r²SCAN predicts that orthorhombic Ca5NiZn2 [Fmmm, orthorhombic] has a density ρ of 2.91 g/cm^3, a decomposition energy ΔEd (compound minus competing phases) of 12 meV/atom, a cohesive energy Ec of 2.39 eV/atom and a total density of states (TDOS) at EF of 0.80 per eV per atom.

r²SCAN predicts that hexagonal ThAgSi [P-6m2, hexagonal] has an enthalpy of formation of -0.48 eV/atom.

r²SCAN predicts that tetragonal Ta3Ni4Rh2Ga3 [I4/mmm, tetragonal] has an enthalpy of formation of -0.47 eV/atom.

r²SCAN+rVV10 predicts that VBr4 [P2/m] (remark: the magnetic order is undecided) has a largest site-resolved magnetic moment of 1.12 μB, a net magnetization of 0.08 T and an E(lowest non-FM order) − E(FM) of 1 meV per magnetic atom.

HSE06 predicts that orthorhombic NaBiF4 [Pmn21, orthorhombic] has an average volume per atom of 14.0 Å³ per atom.

r²SCAN gives monoclinic NaBr3 [C2/m, monoclinic] a net spin moment of 0.00 μB/atom.

r²SCAN predicts that CaCr2Se4 [Imma] has an exchange splitting of the conduction band minimum of 0.39 eV.

r²SCAN gives monoclinic Cu4Mn5F18 [C2, monoclinic] a density ρ of 4.43 g/cm^3, a decomposition energy ΔEd (compound minus competing phases) of 31 meV/atom and a cohesive energy Ec of 4.17 eV/atom.

PBE gives orthorhombic Na2CdH4 [Fddd, orthorhombic] (element: H) an average hydrogen binding energy Eb of 0.09 eV/atom, a ΔV/V0 on H insertion (V0 = volume of the H-free host) of 10.7 %, an energy above competing phases after complete H removal of -3 meV/atom, a magnitude of the volume expansion relative to the H-free host of 10.7 % and a mean hydrogen binding energy of 0.09 eV.

r²SCAN+rVV10 gives RbNaTiO3 [C2/c] a modulus of elasticity in shear of 22 GPa and a Young's modulus E of 61 GPa.

DD-r²SCANH with spin-orbit coupling gives SnO [Pbca] a calculated VBM–CBM gap of 1.88 eV. When SnO (P4/nmm) is measured, the band gap is 0.7 eV.

HSE06 gives B2 CaTe a calculated minimum direct energy gap of 0.37 eV.

r²SCAN+rVV10 predicts that tetragonal Pb(OH)2·H2O [P4bm, tetragonal] has a calculated minimum direct energy gap of 2.53 eV.

r²SCAN predicts that Ti5As6 [Cmc21] has an enthalpy of formation of -0.93 eV/atom.

r²SCAN gives tetragonal NaFeO2 [I-42d, tetragonal] a calculated VBM–CBM gap of 2.63 eV.

r²SCAN predicts that HgFeF6 [P-1] has an average volume per atom of 14.0 Å³ per atom.

optB86b-vdW predicts that CaCO3 [P-62c] has a net spin moment of 0.00 μB/atom.

r²SCAN+U predicts that monoclinic NiAlF6 [P21/c, monoclinic] has a calculated VBM–CBM gap of 1.22 eV.

G0W0@r²SCAN predicts that LiClO4·H2O [C2/c] has a calculated difference between the direct and fundamental G0W0 band gaps without excitonic effects of 0.02 eV.

PBE gives tetragonal Nb2FeB2 [P4/mbm, tetragonal] a net spin moment of 0.00 μB/atom.

HSE06 predicts that hexagonal Al2PbAs2S [P63mc, hexagonal] has a calculated minimum direct energy gap of 1.93 eV.

PBE predicts that rhombohedral LaWN3 has a density ρ of 9.25 g/cm^3, a decomposition energy ΔEd (compound minus competing phases) of -114 meV/atom and a cohesive energy Ec of 6.70 eV/atom.

optB86b-vdW gives tetragonal In2ZrI6 [I4/m, tetragonal] (remark: the crystal is unstable) a reaction energy for release of solid iodine of 0.71 eV per I atom.

r²SCAN gives Lu4Ni3O9 [P-1] a K0 of 157 GPa.